Calculated properties

Calculations on orthorhombic ScGd₃O₆ (Cmc2₁) with r2SCAN+rVV10 yield a maximum longitudinal piezoelectric strain coefficient of 3.88 pC/N, a highest longitudinal piezoelectric stress constant of 0.45 C m⁻², a maximum e31,f of 0.56 C m⁻², a piezoelectric d coefficient for hydrostatic loading of 0.3 pC/N, a lowest eigenvalue of the piezoelectric strain tensor d_3jk (field along polar axis 3) of -1.8 pC/N and a largest shear component of the piezoelectric tensor dij of 8.1 pC/N.
With hybrid DFT (HSE06), we obtain for tetragonal BeCd₃S₄ (I4̄2m) a formation enthalpy of -0.84 eV/atom.
Calculations on rhombohedral Sn₂Na₃ (R3̄m) with DFT (r2SCAN) yield a compression modulus of 23 GPa.
With DFT (r2SCAN), we obtain for orthorhombic Rh₇Nb₃ (Cmmm) a formation enthalpy of -0.57 eV/atom.
Calculations on orthorhombic Hg₃F₂ (Fdd2) with r2SCAN+D4 yield a mean atomic volume of 20.3 Å³/atom.
With phonons at Γ and the response to a field (r2SCAN+rVV10), we obtain for orthorhombic SiS (Cmc2₁) a total (electronic + ionic) dielectric constant passed to AMSET of 9.8 and an effective energy of the polar optical phonons of 19 meV.
Calculations on cubic VIn₃O₆ (Ia3̄) with hybrid DFT (HSE06) yield a computed min. direct gap of 2.22 eV and a computed energy gap including spin-orbit interaction of 2.19 eV.
With DFT (r2SCAN), we obtain for hexagonal SnCdCa (P6̄2m) a mean atomic volume of 26.4 Å³/atom.